{"compound": "Ba6HfZr3O14", "space_group": "No. 38", "method": "DFT-PBEsol", "remark": "doubtful", "harmonic average of the effective mass of holes over crystal directions [m0]": 1.429}
{"compound": "YScIrZn", "system": "(110) film, about 10 Å thick, with Zr for the outermost Sc", "method": "optB88-vdW", "electronic density of states near the Fermi level (within about 0.2 eV) [states/eV per atom]": 0.713}